Calculated properties

With DFT (r2SCAN), we obtain for orthorhombic ordered Ge₀.₂₅Si₀.₇₅ (001) (#59) (slab thickness 16.4 Å, H-passivated) (remark: doubtful: the cell's symmetry or starting geometry may have kept it from a lower structure) a γ (relative to bulk and molecular H₂) of 0.618 J/m^2.

Calculations on Cd substituting for Mg in Mg2Pd8Zn (Cmmm) (1 in 6) with hybrid DFT (HSE06) yield a substitution energy E_sub of 0.83 eV.

With DFT (PBEsol), we obtain for a thin (110)-oriented layer of Bi₃SbS₆ (thickness: approx. 8 Å, indexing: ordered cell, substitution: O for outermost S) an EA of 3.81 eV.

Calculations on rhombohedral FeNi₆ (101̄1) (#148) (8.2 Å thin film) with hybrid DFT (HSE06) yield a net magnetic moment μ of 1.23 μB/atom.

With hybrid DFT (HSE06), we obtain for tetragonal ordered Cs₁.₅K₀.₅TeCl₄I₂ (#115) (remark: doubtful: it includes the strain energy of another functional's geometry) an energy relative to the composition-weighted average of Cs₂TeCl₄I₂ and K₂TeCl₄I₂ in their I4/mmm forms of 1.423 meV atom⁻¹.

Calculations on a substitutional Nb impurity at the Hf site (NbHf) (site 1 of 5) in tetragonal ordered Hf₃In₀.₇₅Ga₀.₂₅ (#123) (1 out of 24) with DFT (r2SCAN) yield a DOS near EF (about ±0.4 eV) of 0.789 states/eV per atom.

Calculations on an isolated sheet of monoclinic SnGeO₃ (#14) (2 monolayers) with HSEsol+SOC yield an EA of 3.45 eV.

With r2SCAN+rVV10, we obtain for Al substituting for Pt in YPt2Pd (P4/mmm) (1 in 16) a DOS near EF (about ±0.4 eV) of 0.426 states/eV per atom.

Calculations on an isolated sheet of ordered Sb₂Se₂.₅S₀.₅ with r2SCAN+D4 yield an electron band mass of 0.16 m₀.

With r2SCAN+D4, we obtain for a neutral H interstitial defect (Hᵢ) in cubic AuZn (#198) (periodic cell with 32 atoms) a DOS near EF (about ±0.4 eV) of 0.195 states/eV per atom.

Calculations on hexagonal ZrSeTe (#186) with optB86b-vdW (remark: doubtful: it includes the strain energy of another functional's geometry) yield a formation energy per atom of -1.12 eV/atom.

Calculations on tetragonal Ti₂Fe (101) (#139) (8.4 Å thin film) with hybrid DFT (HSE06) (remark: doubtful: it includes the strain energy of another functional's geometry) yield a specific surface energy of 2.76 J/m^2.